DFT results

According to HSEsol, Na2ZnGe2S6 (Cc) has an energy of formation of -0.82 eV/atom.